monoclinic dibismuth trimolybdenum dodecaoxide (space group C2/c) was studied in r²SCAN (remark: without LO-TO splitting), where its highest phonon wavenumber at q = 0 (without LO–TO splitting) equals 936 1/cm.